Calculated properties

optB88-vdW//rev-vdW-DF2 predicts that RuF5 adsorbed on Ru(0001) (remark: the same calculation in rev-vdW-DF2 missed its lab check) has an adsorption energy (negative if bound) of -4.51 eV and a formation energy (against Ru(s), HF(g) and H2(g)) of -0.50 eV.
ωB97M-V//r2SCAN+rVV10 gives AsH₃ adsorbed on silicon (100)-(2×1) with one OH and one H on every dimer, the OH groups lined up on the same side of the row (molecular adsorption, coverage 0.85 nm⁻²) (remark: not checked against measurements) an adsorption energy (negative if bound) of -0.28 eV.
rev-vdW-DF2 predicts that SiHCl₃ on Si-terminated NiSi₂(111) (remark: this method missed its lab check) has an adsorption energy (negative if bound) of -0.39 eV and a formation energy (against HCl(g), SiH4(g) and H2(g)) of -2.81 eV.
ωB97M-V//r2SCAN+rVV10 gives HI on amorphous HfO₂ with 6.7 OH/nm² (molecular adsorption, coverage 0.84 nm⁻²) (remark: not checked against measurements; one small patch, and a learned potential made the glass; at best metastable, as a reacted form is lower in r2SCAN+rVV10) an adsorption energy (negative if bound) of -0.59 eV.
HSE06-D3//r2SCAN+rVV10 predicts that pyridine adsorbed on bare monoclinic WO3(001) (molecular adsorption, coverage 0.92 nm⁻²) has an adsorption energy (negative if bound) of -1.44 eV.
r2SCAN+rVV10 gives HCl adsorbed on fluorinated α-Al2O3(1-102), with 8.2 terminal F and 8.2 bridging F per nm² (coverage 0.82 per nm², intact) (remark: not checked against measurements; the surface is metastable, as it has a lower form) an adsorption energy (negative if bound) of -0.25 eV.
ωB97M-V//r2SCAN+rVV10 predicts that Zr(NMe2)4 adsorbed on amorphous SiO2 with 4.1 OH per nm² (molecular adsorption, coverage 0.69 nm⁻²) (remark: the same calculation in r2SCAN+rVV10 missed its lab check; one small patch, and a learned potential made the glass; the surface is metastable, as it has a lower form; at best metastable, as a reacted form is lower in r2SCAN+rVV10) has an adsorption energy (negative if bound) of -1.24 eV.
r2SCAN+rVV10 gives SiCl2 adsorbed on bare NiAl(110) (coverage 1.08 per nm², intact) (remark: this method missed its lab check) an adsorption energy (negative if bound) of -2.72 eV.
HSE06-D3//r2SCAN+rVV10 gives SiH4 adsorbed on fluorinated bixbyite Y2O3(111), with 3.1 bridging F per nm² (coverage 0.52 per nm², intact) (remark: not checked against measurements) an adsorption energy (negative if bound) of -0.79 eV.
optB88-vdW//rev-vdW-DF2 gives N/Ti-terminated TiN(100) with adsorbed HCHO (remark: the same calculation in rev-vdW-DF2 missed its lab check) an adsorption energy (negative if bound) of -1.40 eV and a formation energy (against CH4(g), H2O(g) and H2(g)) of 0.86 eV.
RPBE-D3//r2SCAN+rVV10 gives H2O adsorbed on GaN(0001), with OH on three in four of the top Ga atoms and H2O on the rest (molecular adsorption, coverage 0.95 nm⁻²) (remark: not checked against measurements; the slab has an unscreened polarization field; the surface is metastable, as it has a lower form; a bond of the surface opens) an adsorption energy (negative if bound) of -0.65 eV.
rev-vdW-DF2 gives SiH2Cl2 adsorbed on Mo(321) (remark: this method missed its lab check; some starts fell apart, so it may be short-lived) an adsorption energy (negative if bound) of -0.83 eV and a formation energy (against HCl(g), SiH4(g) and H2(g)) of -2.42 eV.
rev-vdW-DF2//r2SCAN+rVV10 predicts that Si2Cl6 adsorbed on hydroxylated wurtzite ZnO(10-10), with 3.0 terminal OH, 3.0 bridging OH and 3.0 H2O per nm² (coverage 0.75 per nm², intact) (remark: not checked against measurements; at best metastable, as a reacted form is lower in r2SCAN+rVV10; a bond of the surface opens) has an adsorption energy (negative if bound) of -0.97 eV.
HSE06-D3//r2SCAN+rVV10 predicts that Hf(NMe2)4 adsorbed on β-Si3N4(0001) with 6.0 OH and 6.0 NH per nm² (coverage 0.67 per nm², intact) (remark: not checked against measurements; the surface is metastable, as it has a lower form; at best metastable, as a reacted form is lower in r2SCAN+rVV10) has an adsorption energy (negative if bound) of -1.03 eV.
RPBE//rev-vdW-DF2 predicts that I2 adsorbed on RhSi(011) (MnP type, b < a < c setting) with Si termination (remark: the same calculation in rev-vdW-DF2 missed its lab check; some starts fell apart, so it may be short-lived) has an adsorption energy (negative if bound) of -0.61 eV and a formation energy (against HI(g) and H2(g)) of -0.53 eV.
rev-vdW-DF2//r2SCAN+rVV10 gives H₂S on 2×1-reconstructed Si₀.₅Ge₀.₅(100) with both atoms of each dimer capped by one Cl (molecular adsorption, coverage 0.82 nm⁻²) (remark: not checked against measurements; one random arrangement of the alloy) an adsorption energy (negative if bound) of -0.15 eV.
r2SCAN+rVV10 predicts that NH₂ adsorbed on bare hexagonal La₂O₃(0001) (molecular adsorption, coverage 0.83 nm⁻²) (remark: not checked against measurements) has an adsorption energy (negative if bound) of -0.67 eV.
vdW-DF2 gives acetone adsorbed on Ir(111), with a quarter layer of O in fcc hollows (2×2) (molecular adsorption, coverage 0.98 nm⁻²) (remark: not checked against measurements) an adsorption energy (negative if bound) of -0.68 eV.
vdW-DF2 gives aniline adsorbed on bare cubic TaN(100), distorted (molecular adsorption, coverage 0.65 nm⁻²) (remark: the same calculation in r2SCAN+rVV10 missed its lab check; the thin slab distorts; the surface is metastable, as it has a lower form) an adsorption energy (negative if bound) of -1.04 eV.
r2SCAN+rVV10 predicts that Hf(NEt2)4 adsorbed on hydroxylated anatase TiO2(001), with 4.7 terminal OH per nm² (molecular adsorption, coverage 0.39 nm⁻²) (remark: not checked against measurements; the gap nearly closes, so it's sensitive to the cell and method; the real surface's reconstruction is left out; at best metastable, as a reacted form is lower in r2SCAN+rVV10) has an adsorption energy (negative if bound) of -1.05 eV.
r2SCAN+rVV10 gives H₂O₂/Cu(111), clean surface (molecular adsorption, coverage 1.14 nm⁻²) (remark: this method missed its lab check; at best metastable, as a reacted form is lower in r2SCAN+rVV10) an adsorption energy (negative if bound) of -0.52 eV.
HSE06-D3//r2SCAN+rVV10 gives HCl adsorbed on 4H-SiC(000-1), with one H on each top C atom (coverage 1.02 per nm², intact) (remark: not checked against measurements) an adsorption energy (negative if bound) of -0.22 eV.
RPBE-D3//r2SCAN+rVV10 predicts that HCOOH adsorbed on hydroxylated monoclinic ZrO2(-111), with 4.5 bridging OH per nm² (coverage 0.75 per nm², intact) (remark: not checked against measurements; at best metastable, as a reacted form is lower in r2SCAN+rVV10; a bond of the surface opens) has an adsorption energy (negative if bound) of -0.52 eV.
optB88-vdW//rev-vdW-DF2 gives SiCl₃CH₂CHCH₂ adsorbed on Si-terminated IrSi(011) (axes b < a < c) (remark: the same calculation in rev-vdW-DF2 missed its lab check) an adsorption energy (negative if bound) of -1.30 eV and a formation energy (against CH4(g), SiH4(g), HCl(g) and H2(g)) of -0.99 eV.
vdW-DF2 predicts that an otherwise bare RuAl(110) slab with adsorbed ClSiMe3 (molecular adsorption, coverage 1.00 nm⁻²) (remark: the same calculation in r2SCAN+rVV10 missed its lab check; at best metastable, as a reacted form is lower in r2SCAN+rVV10) has an adsorption energy (negative if bound) of -0.52 eV.
optB88-vdW//rev-vdW-DF2 gives Co(tmeda)Cl2 adsorbed on Co/Si-terminated CoSi(100) precovered with 14.1 Si per nm² (1.56 nm² cell, tmeda: tetramethylethylenediamine) (remark: the same calculation in rev-vdW-DF2 missed its lab check on clean surfaces; the surface itself rearranges; an adsorbed state may be short-lived) an adsorption energy (negative if bound) of -2.28 eV.
rev-vdW-DF2 gives SiH₃CH₃/ScSi(010) (Sc/Si-terminated, axis convention c < a < b) (remark: this method missed its lab check) an adsorption energy (negative if bound) of -1.10 eV and a formation energy (against CH4(g), SiH4(g) and H2(g)) of -0.85 eV.
r2SCAN+rVV10 gives SiPh(OMe)3 adsorbed on bare RuO2(110) (molecular adsorption, coverage 0.85 nm⁻²) (remark: this method missed its lab check; the slab's magnetism is unchecked; the slab's magnetism is probably much exaggerated; at best metastable, as a reacted form is lower in r2SCAN+rVV10) an adsorption energy (negative if bound) of -2.71 eV.
RPBE-D3//r2SCAN+rVV10 gives GaMe3 adsorbed on AlN(0001), with NH2 on three in four of the top Al atoms and NH3 on the rest (coverage 1.00 per nm², intact) (remark: not checked against measurements; the slab has an unscreened polarization field) an adsorption energy (negative if bound) of -0.69 eV.
optB88-vdW//rev-vdW-DF2 predicts that Cu(acac)2 adsorbed on Al-terminated θ-CuAl2(001) precovered with 2.7 C2H5 per nm² (1.83 nm² cell, acac: acetylacetonate) (remark: the same calculation in rev-vdW-DF2 missed its lab check on clean surfaces; the surface itself rearranges; a bond is so stretched that an adsorbate may be little more than its pieces; it may split as it lands) has an adsorption energy (negative if bound) of -4.85 eV and a change in adsorption energy from the clean surface (positive if weaker) of -0.13 eV.
optB88-vdW//rev-vdW-DF2 gives Rh(MeCp)(chd) adsorbed on Rh(111) (chd: 1,3-cyclohexadiene) (remark: the same calculation in rev-vdW-DF2 missed its lab check) an adsorption energy (negative if bound) of -1.36 eV and a formation energy (against Rh(s), CH4(g) and H2(g)) of 11.73 eV.
rev-vdW-DF2 predicts that PH3 adsorbed on bare CoSi2(111), ending in a Si-Co-Si trilayer (coverage 0.91 per nm², intact) (remark: not checked against measurements) has an adsorption energy (negative if bound) of -1.46 eV.